Calculated properties

transition-state theory on ωB97M-V//r²SCAN+rVV10 predicts that the reaction O-H* + VOCl3 → O-VOCl2* + HCl (first ligand exchange) on α-cristobalite SiO₂(101) surface with a single-silanol density of 4.9 nm⁻² (slab model with a 1.63 nm² lateral cell) (remark: r2SCAN+rVV10 missed its lab check on barriers) has a log₁₀ of the first-order rate constant for reaction from the adsorbed state, in s⁻¹, at 300 °C of 7.2 and a log₁₀ of the first-order rate constant for reaction from the adsorbed state, in s⁻¹, at 400 °C of 7.9.